Ga3TeSe2 [C2/m, No. 12] was studied in HSE06+D3, where its theoretical smallest valence-to-conduction band gap at the same k-point equals 2.019 eV.
Within r2SCAN, Hf4SnS4Se6 [P3m1, No. 156] (+3% strain applied along the [1-100] axis) is found to have a theoretical smallest valence-to-conduction band gap at the same k-point of 1.232 eV.
Within PBEsol0, ordered Hf0.5Zr0.5SnS4 [P2/m, No. 10] is found to have a theoretical smallest valence-to-conduction band gap at the same k-point of 2.237 eV.
Within r2SCAN+rVV10, H4GeNCl3 [R3] is found to have a theoretical smallest valence-to-conduction band gap at the same k-point of 2.498 eV.